First-principles data

| Crystal | Symmetry | System | Theory | Surface energy [J/m²] |
|---|---|---|---|---|
| quadruple perovskite YCu3Fe4O12 | Im-3 | (100) surface | r²SCAN | 1.39 |